Compound & Symmetry & System & Method & Result \\
\hline
InGa$_2$PSb$_2$ & Cm & - & r2SCAN+SOC & density of electronic states g(E) within roughly 0.4 eV on either side of the Fermi level 0.072 states/eV per atom \\
fcc zinc metal & - & - & r2SCAN+SOC & density of electronic states g(E) within roughly 0.4 eV on either side of the Fermi level 0.301 states/eV per atom \\
Hf$_3$TaS$_6$Se$_2$ & C2/m & - & r2SCAN+rVV10 & density of electronic states g(E) within roughly 0.4 eV on either side of the Fermi level 0.339 states/eV per atom \\
Sc$_4$Ga$_5$Si$_3$ & Cm & - & r2SCAN meta-GGA & density of electronic states g(E) within roughly 0.4 eV on either side of the Fermi level 0.507 states/eV per atom; largest normal-mode wavenumber at the simulation cell's Brillouin-zone center 326.3 cm⁻¹ \\
Ag$_3$Cd$_2$BiO$_6$ & C2/m & -3% biaxial strain parallel to (010) & mBEEF & density of electronic states g(E) within roughly 0.4 eV on either side of the Fermi level 0.183 states/eV per atom; ΔE vs. the undeformed cell 18.95 meV per atom; half-trace of the in-plane stress tensor (compression negative) -6.316 GPa \\
Hf$_4$ZrS$_9$Te & P3m1 & uniaxial strain ∥ [11-20]: +1.5% & optB88-vdW & density of electronic states g(E) within roughly 0.4 eV on either side of the Fermi level 0.188 states/eV per atom; ΔE vs. the undeformed cell 1.911 meV per atom; stress along the uniaxial loading direction (positive for tension) 1.836 GPa \\
W$_3$PN$_2$ & R32 & - & HSE06 hybrid DFT & density of electronic states g(E) within roughly 0.4 eV on either side of the Fermi level 0.450 states/eV per atom \\
Ir$_5$Ni & P4/mmm & - & HSEsol & density of electronic states g(E) within roughly 0.4 eV on either side of the Fermi level 0.670 states/eV per atom \\
GaAlBSb$_3$ & Cm & - & DFT (PBEsol) & density of electronic states g(E) within roughly 0.4 eV on either side of the Fermi level 0.068 states/eV per atom; largest normal-mode wavenumber at the simulation cell's Brillouin-zone center 537.5 cm⁻¹ \\
Ba$_4$Co$_2$Ag$_2$CN & I4/mmm & - & r2SCAN meta-GGA & density of electronic states g(E) within roughly 0.4 eV on either side of the Fermi level 0.510 states/eV per atom; largest normal-mode wavenumber at the simulation cell's Brillouin-zone center 770.5 cm⁻¹ \\
Li3ScPd4 & Im-3m & - & DFT-LDA & density of electronic states g(E) within roughly 0.4 eV on either side of the Fermi level 0.255 states/eV per atom; ΔE$_{mix}$ vs. Pm-3m ScPd and Pm-3m LiPd -68.72 meV per atom \\
Rh4CuCoTi6 & I4/mmm & - & HSE06 hybrid DFT & density of electronic states g(E) within roughly 0.4 eV on either side of the Fermi level 0.601 states/eV per atom; near-E$_F$ spin polarization 23.82 %; maximum site-projected spin moment 1.900 μ_B \\
NbAu$_2$Ga & Cmmm & - & r2SCAN meta-GGA & density of electronic states g(E) within roughly 0.4 eV on either side of the Fermi level 0.500 states/eV per atom \\
V3C2Si & P63/mmc & on the lattice of Ti3C2Si & r2SCAN meta-GGA & density of electronic states g(E) within roughly 0.4 eV on either side of the Fermi level 0.823 states/eV per atom \\
Pt$_3$Al & R-3m & - & HSE06 hybrid DFT & density of electronic states g(E) within roughly 0.4 eV on either side of the Fermi level 0.476 states/eV per atom \\
Ge4Sn2SiC & Pm & - & DFT (PBEsol) & density of electronic states g(E) within roughly 0.4 eV on either side of the Fermi level 0.246 states/eV per atom; polycrystalline shear modulus in the Voigt-Reuss-Hill approximation 28.70 GPa; Hill-averaged Young's modulus 75.58 GPa; largest normal-mode wavenumber at the simulation cell's Brillouin-zone center 507.2 cm⁻¹; ΔE$_{mix}$ vs. Pm Ge$_4$Si$_3$C and Pm Ge$_4$Sn$_3$C 70.23 meV per atom; ν$_H$ 0.317 \\
MoW2H3 & Cmcm & - & DFT (PBEsol) & density of electronic states g(E) within roughly 0.4 eV on either side of the Fermi level 0.401 states/eV per atom; polycrystalline shear modulus in the Voigt-Reuss-Hill approximation 169.7 GPa; Hill-averaged Young's modulus 429.2 GPa; largest normal-mode wavenumber at the simulation cell's Brillouin-zone center 1072 cm⁻¹; ΔE$_{mix}$ vs. P63/mmc WH and P63/mmc MoH -1.680 meV per atom; ν$_H$ 0.264 \\
PtAl$_5$ & I4/mcm & - & DFT-LDA & density of electronic states g(E) within roughly 0.4 eV on either side of the Fermi level 0.246 states/eV per atom \\
Cu$_4$Si & I4/m & - & DFT (PBEsol) & density of electronic states g(E) within roughly 0.4 eV on either side of the Fermi level 0.259 states/eV per atom \\
Zr4Si3Ge5 & Cm & - & HISS+SOC & density of electronic states g(E) within roughly 0.4 eV on either side of the Fermi level 0.241 states/eV per atom; ΔE$_{mix}$ vs. Cmcm ZrSi$_2$ and Cmcm ZrGe$_2$ 13.99 meV per atom \\
inverse spinel triiron tetraoxide & - & pressurized to 5 GPa & DFT (PBEsol) & density of electronic states g(E) within roughly 0.4 eV on either side of the Fermi level 0.843 states/eV per atom; near-E$_F$ spin polarization -93.05 % \\
Ca$_2$Pt$_3$Zn & R-3m & - & revTPSS & density of electronic states g(E) within roughly 0.4 eV on either side of the Fermi level 0.367 states/eV per atom \\
Pb5Ge4Si3 & P3m1 & - & OFR2 & density of electronic states g(E) within roughly 0.4 eV on either side of the Fermi level 0.300 states/eV per atom \\
BaSrPdO$_2$Se & I4/mmm & - & LAK & density of electronic states g(E) within roughly 0.4 eV on either side of the Fermi level 0.536 states/eV per atom \\